Simulation summary

HISS run on interstitial H in amorphous In-Ga-Zn oxide (In:Ga:Zn = 4:2:3), mean over sites (remark: a learned potential made the glass; not checked against measurements; only 10 of 24 sites gave a value; a larger cell would probably lower r2SCAN's barrier at most sites) finished: minimum barrier for a single hop converting M–H to hydroxyl, q = -1 = 1.39 eV
transition-state theory on ωB97M-V run on gas-phase reaction Fe(acac)2 + H2O → Fe(OH)(acac) + Hacac, acac: acetylacetonato (remark: not checked against measurements; the saddle lies below the separated products; the barrier from the reactants' complex may be much higher) finished: log10(k′/s⁻¹), with k′ the pseudo-first-order rate constant at 100 Pa co-reactant and 200 °C = -0.7, log10(k′/s⁻¹), with k′ the pseudo-first-order rate constant at 100 Pa co-reactant and 300 °C = 1.2, log10(k′/s⁻¹), with k′ the pseudo-first-order rate constant at 100 Pa co-reactant and 400 °C = 1.5
rev-vdW-DF2 run on decomposition CH3CH2CH3* → CH3CH2CH2* + H* over Al-terminated γ-TiAl(110) (remark: not checked against measurements) finished: reaction energy with each species adsorbed separately = 0.19 eV
r²SCAN run on grain-boundary C in bcc Nb, S3 (111)[1-10] symmetric tilt boundary, one solute atom per 0.76 nm² (remark: this method missed its lab check; a lower structure of the clean boundary exists) finished: lowest segregation energy, referenced to an interstitial site in bulk Nb (negative values favour segregation) = -0.54 eV
HSE06 ΔSCF on r2SCAN geometries run on m-HfO2, H_{i}–V_{O}, charge -1, on the O site with 4 Hf at 2.14 to 2.25 Å, atom: O with 4 Hf at 2.09 to 2.28 Å, 2.2 Å from the defect (remark: such values missed their lab check) finished: O 1s XPS chemical shift vs. the equivalent site in the defect-free crystal = -0.55 eV, O 1s BE shift referenced to the mean over O sites in the pristine host = -0.29 eV
scalar-relativistic ωB97M-V run on an isolated pair of neutral Be and As atoms, lowest electronic state found, head-on collision, by centre-of-mass energy (remark: not checked against measurements) finished: closest-approach distance at 1000 eV = 0.3124 Å, closest-approach distance at 3000 eV = 0.1879 Å
r²SCAN run on HfZrO4 (space group Pc), H_{i}–F_{O}, polar orthorhombic phase, Hf and Zr in alternate (001) planes, charge 0, at a 3-fold site of O, C1 symmetry, atom: the defect's F, with 1 H, 2 Hf, 2 Zr and 5 O as neighbours finished: Einstein frequency along the stiffest axis (all other atoms fixed) = 465 cm^-1, Einstein-oscillator wavenumber ν̃_E for one atom vibrating along its second-stiffest axis in an otherwise rigid lattice = 315 cm^-1, Einstein-oscillator wavenumber ν̃_E for one atom vibrating along its axis of smallest force constant in an otherwise rigid lattice = 287 cm^-1
LDA run on BaZrO3 (perovskite), (111) film at 0% biaxial strain, space group C2/c, pseudocubic axes a ≤ b ≤ c, single domain at 0 K and fixed strain (remark: not checked against measurements; its symmetry isn't settled) finished: static relative permittivity ε_r (lowest principal value) = 46.1, middle principal value of the diagonalised static permittivity tensor = 50.2, largest principal zero-frequency dielectric constant = 50.8
ωB97M-V//r2SCAN+rVV10 run on β-Si3N4(0001) with 6.0 NH2 and 6.0 NH per nm², etch step (*N)2(*NH)Si(NH2) + HF(g) → (*N)(*NH)SiF(NH2) + *NH (HF breaking the Si-N back bond (to *N), with a neighbouring group of the surface as the proton's relay), 1.50 nm² cell (remark: not checked against measurements) finished: E_ads of the reactant prior to reaction (more negative = stronger binding) = -0.62 eV
r2SCAN + spin-orbit coupling + Boltzmann transport with a constant mean free path run on B2 ScCd (space group Pm-3m), r2SCAN structure (remark: the same calculation in r2SCAN missed its lab check) finished: 1/(e·abs(mean R_H)) at 295 K = 4.62 ×10²² cm⁻³, Hall mobility at 295 K normalized to a 1 nm mean free path = 1.14 cm²/Vs
rev-vdW-DF2 run on HCHO(ads) on the mixed Sc–Si termination of ScSi(010) (unit cell edges c < a < b) (remark: this method missed its lab check on binding energies) finished: harmonic ΔG_ads at 200 °C, 10 Pa = -0.92 eV, harmonic ΔG_ads at 300 °C, 10 Pa = -0.67 eV, harmonic ΔG_ads at 400 °C, 10 Pa = -0.42 eV
r2SCAN-D4//ωB97X-D3(BJ) run on gas-phase dissociative ionization e⁻ + GaMe(NH3) → GaMe + NH3⁺ + 2 e⁻ (remark: not checked against measurements) finished: 0 K thermochemical threshold energy = 10.29 eV